Calculated properties

Co5Pt2Cu (P3m1) (+1.5% biaxial strain in (0001), no Poisson relaxation) was studied in PBEsol, where its density of states within about 0.2 eV of the Fermi level equals 0.930 states/eV per atom, its spin polarisation near the Fermi level equals -62.86 %, its largest spin moment on one atom equals 1.879 μB and its mean in-plane stress, positive in tension equals 7.954 GPa. Within Stillinger-Weber (force field), CdZnSeTe (R3m) (+1.2% biaxial strain parallel to (10-10)) (remark: without LO-TO splitting) is found to have a top optical phonon of 300 cm-1. An atomically thin sheet of BiSbTe3 (ε_biax = +0.8% in plane) was studied in GLLB-SC, where its computed smallest direct gap equals 1.600 eV. SnSi2 (Imm2) was studied in PET-MAD-S 1.6 (machine-learned potential), where its volume equals 24.7 Å³/atom.